Calculated properties

Calculations on interstitial O at the (113) twin boundary in C54 TiSi2 (2.79 solute atoms per nm², with a the shortest axis and c the longest) with r2SCAN meta-GGA yield a min. O-Si interatomic distance, d_min of 1.75 Å, a min. O-Ti interatomic distance, d_min of 1.99 Å, a Bader charge of the O solute of -1.51 e and a solute-induced expansion normal to the boundary (relative to the clean boundary) of 0.21 Å. Calculations on ZrO₂:Al (Pca2₁, 6.25% cation-site substitution, 1.56% of O sites vacant for charge balance) (Zr₃₀Al₂O₆₃ SQS supercell, one configuration, matched to the polar phase's (111) plane at 0% biaxial strain, own lowest-energy orientation) with DFT (PBEsol) (remark: not checked against measurements) yield an energy difference from the polar Pca2_1 film, E − E_film(Pca2_1) of 0.0 meV per formula unit. Calculations on ZrO₂:La (Pca2₁, 6.25% cation-site substitution, 1.56% of O sites vacant for charge balance) ((001) film, equibiaxial strain -1%, one SQS realization, cell contents Zr₃₀La₂O₆₃) with DFT (PBEsol) (remark: not checked against measurements) yield a lattice parameter a of 5.231 Å, a b-axis lattice constant of 5.025 Å and a cell parameter c of 5.152 Å. Calculations on a substitutional nickel impurity at the silicon site in 3C-silicon carbide (using elemental reference phases for the atomic chemical potentials) with HSE06 hybrid DFT (remark: a hybrid suits this metal reservoir poorly; not checked against measurements) yield a defect formation energy E^f for a mid-gap Fermi level of 4.42 eV, a most stable charge state with the Fermi level at midgap of -1 e, a charge-state +2 formation energy (EF at the VB maximum) of 3.98 eV, a charge-state +1 formation energy (EF at the VB maximum) of 4.09 eV, a charge-state 0 formation energy (EF at the VB maximum) of 4.59 eV and a charge-state -1 formation energy (EF at the VB maximum) of 5.53 eV. With HISS, we obtain for an N vacancy near the interface of SiO2 on GaN(1-100) (0.6 Å into the GaN from interface 2, at a site bonded to 3 Ga + 1 Si, Fermi level at the VBM of GaN, against N2 molecules) (remark: one site in one model; not checked against measurements) a ΔHf (q = -1) of 7.94 eV. Calculations on an O atom (bonded to 2 In and 1 Zn; 2.43 Å from the defect) at an O vacancy holding one H (charge -1; as H on metal; the missing O was bonded to 2 In, 1 Ga and 1 Zn; nearest metals In at 2.0 Å, Zn at 2.0 Å, Ga at 2.5 Å, In at 2.6 Å and Zn at 3.1 Å) in amorphous oxide with a metal composition of In:Ga:Zn = 1:3:6 with r2SCAN meta-GGA (remark: such values missed their lab check; a learned potential made the glass; the structure isn't a minimum in HSE06; metals trap two of the electrons, and in HSE06 such forms are almost never as stable as charge +1; includes a lasting rearrangement of the glass) yield a ¹⁷O C_Q of 3.35 MHz and an EFG asymmetry parameter η of 0.67. Calculations on N on O's site in amorphous InGaZnO4 (cooled at 3 K/ps) (at an O site originally bonded to Ga at 1.85 Å, Zn at 1.96 Å, In at 2.16 Å, In at 2.38 Å) with r2SCAN meta-GGA (remark: a learned potential made the glass; not checked against measurements, and a related check on crystals missed; a single hole may be bound too weakly; one site in one model) yield an effective correlation energy U_eff of -0.16 eV. With r2SCAN-D4//ωB97X-D3(BJ), we obtain for the gas-phase dissociative ionization e⁻ + SnH3Cl → SnH3⁺ + Cl + 2 e⁻ (remark: not checked against measurements) a thermodynamic threshold (T = 0 K) of 11.65 eV. With r2SCAN meta-GGA, we obtain for an O atom (bonded to 4 In; 2.98 Å from the defect) at interstitial H (charge -1; as H on metal; nearest metals In at 1.9 Å, In at 2.2 Å, In at 2.6 Å, In at 3.2 Å and In at 3.3 Å) in amorphous In-Ga-Zn oxide (In:Ga:Zn = 10:1:1) (remark: such values missed their lab check; a learned potential made the glass; usually not the lowest form at this charge) a ¹⁷O C_Q of -1.71 MHz and an EFG asymmetry parameter η of 0.58. Calculations on the reaction RuCpEt(CO)2 → C9H9O2Ru* + H* (by C-H scission; RuCpEt(CO)2 = dicarbonyl(cyclopentadienyl)(ethyl)ruthenium) at a full inhibitor layer of aniline (bound by aniline → C6H6N* + ½ H2; 1.9 per nm²) on clean (0001) surface of ruthenium (A = 1.57 nm² per cell) with optB88-vdW//r2SCAN+rVV10 (remark: not checked against measurements; a higher saddle may lie on the way; an unconfirmed saddle) yield an apparent activation energy relative to the separated reactants of -0.85 eV, a ΔE‡ (from the adsorbed state) of 0.59 eV and an increase in TS energy caused by the inhibitor, relative to the uninhibited surface, each at its best site of 1.38 eV. With ωB97M-V with measured sublimation enthalpies and rev-vdW-DF2's formation energy of the solid, we obtain for the reaction 31 NiCp2(g) + 12 SiHCl3(g) + 167 H2(g) → Ni31Si12(s) + 155 C2H4(g) + 36 HCl(g) (remark: this method missed its lab check) a reaction enthalpy at 298 K of -21.42 eV. With ωB97M-V//ωB97X-D3(BJ), we obtain for gaseous PH3 (name: phosphine) an E(cation, optimized) − E(cation, neutral geometry) of -0.69 eV.